Calculated properties

crystal, case, functional, remark, result
(101) surface of α-cristobalite SiO2 with a single-silanol density of 4.9 nm⁻², "surface Si atom (bonded to 4 O, and to C of the adsorbate; 1.6 Å below the adsorbate-free surface's top heavy atom) beside intact adsorbed CH2, adsorbate coverage of 0.61 per nm²", HSE06 ΔSCF on r2SCAN+rVV10 geometries, "its lab check passed, but had no case like this; at best metastable, as a reacted form is lower", "E_B(Si 2p3/2) (adsorbate-free surface E_vac = 0, calibrated to one experimental line) 107.68 eV; Si 2p3/2 CLS relative to the substrate component -1.02 eV"
bare Si(100) slab with p(2×2) dimer buckling, "surface Si atom (bonded to 3 Si, and to C of the adsorbate; 0.3 Å below the adsorbate-free surface's top heavy atom; one of 2 alike) beside reacted Pt(MeCp)Me3 (split into C8H13Pt (on Si) and CH3 (on Si)), adsorbate coverage of 0.85 per nm²", r2SCAN ΔSCF on r2SCAN+rVV10 geometries, "its lab check passed, but had no case like this; other products may be lower", "E_B(Si 2p3/2) (adsorbate-free surface E_vac = 0, calibrated to one experimental line) 104.47 eV; Si 2p3/2 CLS relative to the substrate component 0.23 eV; Si 2p3/2 core-level shift excluding final-state screening, relative to the same line of the substrate 0.06 eV; Si 2p3/2 XPS shift due to final-state effects, measured from the substrate's own peak 0.17 eV"